First-principles data

## Ge4SSe3 (space group Pm), +1% uniaxial strain along [001], other dimensions held
GLLB-SC results
remark: doubtful
hole mass (harmonic mean over directions): 0.633 m_e

## Hf4N4SO (space group Cm)
GGA-PBE results
hole mass (harmonic mean over directions): 2.815 m_e

## Ge2 O5 Sc2 (space group P-3m1)
LDA results
remark: doubtful
hole mass (harmonic mean over directions): 1.757 m_e

## LuAlO<sub>3</sub> (LuAP) (space group R3c), biaxially strained by +0.8% in the (0001) plane
GGA-PBEsol results
hole mass (harmonic mean over directions): 0.879 m_e
energy relative to the unstrained cell: 1.749 meV/atom
mean in-plane stress, positive in tension: 3.781 GPa